crystal; theory; remark; fragmentation energy at 0 K [eV]
gas-phase dissociation AlH(OiPr)⁺ → AlH⁺ + OiPr; ωB97M-V//ωB97X-D3(BJ); not checked against measurements; 4.96
gas-phase reaction NiCl₂(PH₃)⁻ → NiCl(PH₃)⁻ + Cl; ωB97M-V//ωB97X-D3(BJ); "not checked against measurements; unsure, as CCSD(T) disagrees; the double hybrid and the other functionals disagree"; 4.48
gas-phase reaction AsH₂⁻ → AsH⁻ + H; ωB97M-V//ωB97X-D3(BJ); not checked against measurements; 3.08
gas-phase dissociation SiMe3(iBu)⁺ → SiMe3 + iBu⁺ (rearranged); ωB97M-V//ωB97X-D3(BJ); not checked against measurements; 1.49
gas-phase dissociation PCl2(NHMe)⁺ → PCl(NHMe) + Cl⁺; ωB97M-V//ωB97X-D3(BJ); not checked against measurements; 7.70
the gas-phase dissociation MoClBr⁺ → MoBr + Cl⁺; ωB97M-V//ωB97X-D3(BJ); not checked against measurements; 8.27
gas-phase dissociation toluene⁺ → C7H7 (SMILES Cc1[c]cccc1) + H⁺; ωB97M-V//ωB97X-D3(BJ); not checked against measurements; 9.64
gas-phase dissociation SeH(NMe2)⁺ → SeH + NMe2⁺; ωB97M-V//ωB97X-D3(BJ); "not checked against measurements; a ground state's spin is unsure; the ion is taken intact, though it has a lower isomer"; 3.09
MoF₂⁺ + H dissociation pathway of isolated MoHF₂⁺; ωB97M-V//ωB97X-D3(BJ); not checked against measurements; 2.35
gas-phase dissociation RhCp(PMe3)⁻ → Rh(PMe3)⁻ + Cp; ωB97M-V//ωB97X-D3(BJ); not checked against measurements; 3.62
gas-phase dissociation Sn(NMe2)3⁻ → Sn(NMe2)2⁻ + NMe2; ωB97M-V//ωB97X-D3(BJ); not checked against measurements; 2.63
gas-phase dissociation Sn(allyl)Me3⁻ → SnMe3 + allyl⁻; ωB97M-V//ωB97X-D3(BJ); "not checked against measurements; the ion is at best metastable"; 1.35
TiCl₂I⁺ + Cl dissociation pathway of isolated TiCl₃I⁺; ωB97M-V//ωB97X-D3(BJ); not checked against measurements; 2.90
H-atom loss from the weakly bound gas-phase complex CHF₂Cl⁻ to give CF₂Cl⁻; ωB97M-V//ωB97X-D3(BJ); not checked against measurements; 2.67
dissociation of AsOBr₂⁻ into AsOBr and Br⁻ in the gas phase; ωB97M-V//ωB97X-D3(BJ); not checked against measurements; 1.73
gas-phase dissociation InEt2⁻ → InEt⁻ + C2H5; ωB97M-V//ωB97X-D3(BJ); not checked against measurements; 2.04
reaction CaH₂⁺(g, rearranged) → CaH⁺(g) + H(g); ωB97M-V//ωB97X-D3(BJ); not checked against measurements; 2.11
the gas-phase dissociation CFClI2⁻ → CFClI + I⁻; ωB97M-V//ωB97X-D3(BJ); not checked against measurements; 0.56
rearranged TaH₂F₃⁺ → TaH₂F₂ + F⁺ (gas phase); ωB97M-V//ωB97X-D3(BJ); not checked against measurements; 14.14
the gas-phase dissociation P(CF3)2⁺ (rearranged) → P(CF3) + CF3⁺; ωB97M-V//ωB97X-D3(BJ); not checked against measurements; 3.35
gas-phase dissociation TaF5(PH3)⁺ (in loosely held pieces) → TaF4(PH3) + F⁺; ωB97M-V//ωB97X-D3(BJ); not checked against measurements; 13.73
BH⁺ + F dissociation pathway of isolated BHF⁺; ωB97M-V//ωB97X-D3(BJ); not checked against measurements; 8.20
gas-phase dissociation MoCp2(NH2)2⁺ (rearranged) → MoCp(NH2)2⁺ + Cp; ωB97M-V//ωB97X-D3(BJ); "not checked against measurements; a ground state's spin is unsure"; 2.38
gas-phase fragmentation of InOCl⁺ to Cl⁺ and neutral InO; ωB97M-V//ωB97X-D3(BJ); not checked against measurements; 6.78
gas-phase dissociation Zr(OMe)3⁺ → Zr(OMe)2⁺ + OCH3; ωB97M-V//ωB97X-D3(BJ); not checked against measurements; 4.99
gas-phase dissociation TiF4(PH3)⁺ (in loosely held pieces) → TiF4⁺ + PH3; ωB97M-V//ωB97X-D3(BJ); not checked against measurements; 4.90
gas-phase dissociation Al(OEt)3⁺ → Al(OEt)2⁺ (rearranged) + OEt; ωB97M-V//ωB97X-D3(BJ); "not checked against measurements; a structure keeps a stray imaginary mode"; 2.13
gas-phase reaction AlH(CF₃)⁻ → Al(CF₃)⁻ + H; ωB97M-V//ωB97X-D3(BJ); not checked against measurements; 3.12
gas-phase dissociation GaH(OiPr)⁺ → GaH + OiPr⁺ (rearranged); ωB97M-V//ωB97X-D3(BJ); not checked against measurements; 1.08
the gas-phase dissociation MoO2ClBr⁻ → MoO2Br⁻ + Cl; ωB97M-V//ωB97X-D3(BJ); "not checked against measurements; a ground state's spin is unsure"; 4.29
gas-phase dissociation GeMe3(NSi2H6)⁺ → GeMe2(NSi2H6)⁺ + CH3; ωB97M-V//ωB97X-D3(BJ); not checked against measurements; 1.05
the gas-phase dissociation Pd(allyl)⁻ (rearranged) → Pd⁻ + allyl; ωB97M-V//ωB97X-D3(BJ); not checked against measurements; 2.06